Within GGA-PBEsol, Al<sub>2</sub>AsSb (No. 160) is found to have a hole mass (harmonic mean over directions) of 0.220 m_e, a shear modulus (Hill average) of 32.98 GPa, a Young's modulus (Hill average) of 83.82 GPa, an elastic constant C11 of 110.0 GPa and an elastic constant C12 of 37.94 GPa.
MgSnSeO<sub>6</sub> (No. 149) was studied in r²SCAN (remark: doubtful), where its hole mass (harmonic mean over directions) equals 3.919 m_e.
Within GGA-PBEsol, RbY2TlS4 (P-6m2) is found to have a hole mass (harmonic mean over directions) of 0.855 m_e, a shear modulus (Hill average) of 27.71 GPa, a Young's modulus (Hill average) of 69.87 GPa, an elastic constant C11 of 86.47 GPa and an elastic constant C12 of 30.16 GPa.
Within r²SCAN, Ba2InAlO5 (Imma) (remark: doubtful) is found to have a hole mass (harmonic mean over directions) of 0.710 m_e.
Within GGA-PBEsol, BaSrZnMoO<sub>6</sub> (No. 216) (remark: doubtful) is found to have a hole mass (harmonic mean over directions) of 0.729 m_e.
Within LDA, MgZnGe2As4 (I-4) (remark: doubtful: the gap is so narrow that the bands may be inverted) is found to have a hole mass (harmonic mean over directions) of 0.057 m_e.
Within GGA-PBEsol, mercury hafnium fluoride (HgHfF<sub>6</sub>) (No. 148) (remark: doubtful) is found to have a hole mass (harmonic mean over directions) of 1.153 m_e.
Sn2PtS6 (C2/m) was studied in OFR2, where its hole mass (harmonic mean over directions) equals 0.539 m_e.
ScBN<sub>2</sub> (No. 160) was studied in LDA (remark: doubtful), where its hole mass (harmonic mean over directions) equals 0.708 m_e.
Within GGA-PBEsol, OsTlCl6 (R-3m) is found to have a hole mass (harmonic mean over directions) of 0.908 m_e, a shear modulus (Hill average) of 5.24 GPa, a Young's modulus (Hill average) of 13.84 GPa, an elastic constant C11 of 12.64 GPa, an elastic constant C12 of 7.98 GPa and an elastic constant C13 of 12.79 GPa.
sodium lithium silver carbide (NaLi<sub>2</sub>Ag<sub>3</sub>C<sub>6</sub>) (No. 155) was studied in GGA-PBEsol, where its hole mass (harmonic mean over directions) equals 1.334 m_e, its shear modulus (Hill average) equals 15.90 GPa, its Young's modulus (Hill average) equals 41.62 GPa, its highest zone-centre vibration of the computed cell equals 1979 cm⁻¹, its energy of mixing from LiAgC2 and NaAgC2 in the P-6m2 structure equals 1.557 meV/atom and its Poisson's ratio (Hill average) equals 0.309.
Within rVV10, Mg2AsP3 (C2) is found to have a hole mass (harmonic mean over directions) of 0.310 m_e.
Within rMGGAC, potassium lithium oxide (K<sub>3</sub>LiO<sub>2</sub>) (No. 224) is found to have a hole mass (harmonic mean over directions) of 4.354 m_e.
HfSn<sub>2</sub>SSe<sub>5</sub> (No. 156) was studied in LDA (remark: doubtful: the gap is so narrow that the bands may be inverted), where its hole mass (harmonic mean over directions) equals 0.240 m_e.
magnesium mercury sulfide (MgHgS<sub>2</sub>) (No. 122) was studied in GGA-PBEsol, where its hole mass (harmonic mean over directions) equals 0.457 m_e, its shear modulus (Hill average) equals 16.72 GPa, its Young's modulus (Hill average) equals 45.79 GPa, its elastic constant C11 equals 69.50 GPa and its elastic constant C12 equals 51.72 GPa.
Ca<sub>3</sub>Al<sub>3</sub>Si<sub>2</sub>TaO<sub>14</sub> (No. 150) was studied in GGA-PBEsol (remark: doubtful), where its hole mass (harmonic mean over directions) equals 2.916 m_e.